Simulation summary

When GeO2, doped with 10^15.3 cm⁻³ Al and 10^17.8 cm⁻³ Si, grown at 950 °C with anion share 1 and 10^0 bar of hydrogen, annealed at 950 °C is calculated with r2SCAN (remark: hydrogen from H2 or its compound with the anion, whichever gives it the lower chemical potential), the EF at 300 K is 0.257 eV, the acceptor binding energy is 0.112 eV, the log10 of the solubility limit in cm⁻³ is 20.38 and the supersaturation of the dopant is -0.184 eV.
When a crystal of ZnO with lithium doping of 10^19 per cm³, thermally annealed at 1100 °C following 1300 °C growth at anion share 1 under hydrogen at 10^0 bar is calculated with r2SCAN (remark: hydrogen from H2 or its compound with the anion, whichever gives it the lower chemical potential), the EF at 300 K is 0.130 eV, the acceptor binding energy is 0.234 eV, the log10 of the solubility limit in cm⁻³ is 21.21 and the supersaturation of the dopant is -1.27 eV.
We ran r2SCAN on a crystal of GaN with magnesium doping of 10^15.5 per cm³, thermally annealed at 1100 °C following 1380 °C growth at anion share 1 under hydrogen at 10^0 bar (remark: hydrogen from H2 or its compound with the anion, whichever gives it the lower chemical potential) and found that its EF at 300 K is 0.273 eV and its acceptor binding energy is 0.218 eV.